First-principles data

Task: estimate the MS-PBEl result for Si substituting for Sn in VPd9Sn2 (space group P4/mmm) (1 in 4) (remark: doubtful).
Answer: net spin moment of the cell 2.361 μB

Task: estimate the r2SCAN result for the neutral As vacancy (V(As)) (site 3 of 5) in rhombohedral Ga₄BAs₅ (space group R3m, #160) (70-atom cell) (remark: doubtful: the moment doesn't fit the electron count, so bands are partly filled on this k-mesh).
Answer: net spin moment of the cell 0.778 μB and largest spin moment on one atom 0.169 μB

Task: estimate the PBEsol result for Nb replacing Mg (Nb(Mg)) (3-fold site) in low-pressure Mg₃BN₃ (1 in 24) (remark: doubtful: the moment doesn't fit the electron count, so bands are partly filled on this k-mesh).
Answer: net spin moment of the cell 2 μB and largest spin moment on one atom 0.746 μB

Q: What does TASK give for Ga replacing W (Ga(W)) in rhombohedral Ba₃W₂O₉ (space group R3̄c, #167) (1 in 4)?
A: The net spin moment of the cell is 2.999 μB and the largest spin moment on one atom is 0.600 μB.

Task: estimate the MVS result for Ce replacing Ta (Ce(Ta)) in B-Ta₂O₅ (1 in 12) (remark: doubtful: the moment doesn't fit the electron count, so bands are partly filled on this k-mesh).
Answer: net spin moment of the cell 0.892 μB and largest spin moment on one atom 0.092 μB

Q: What does r2SCAN give for Bi replacing Te (Bi(Te)) in orthorhombic CaYCuSTe₂ (space group Cmcm, #63) (1 in 12) (remark: doubtful)?
A: The net spin moment of the cell is 0.222 μB and the largest spin moment on one atom is 0.050 μB.

Task: estimate the r2SCAN result for Cl replacing O (Cl(O)) in cubic Ba₂UNiO₆ (space group Fm3̄m, #225) (1 in 18).
Answer: net spin moment of the cell 6.998 μB and largest spin moment on one atom 1.619 μB

Task: estimate the r2SCAN result for Fe replacing Si (Fe(Si)) in B20 CoSi (space group P2₁3, #198) (1 in 16) (remark: doubtful: the moment doesn't fit the electron count, so bands are partly filled on this k-mesh).
Answer: net spin moment of the cell 5.554 μB and largest spin moment on one atom 3.160 μB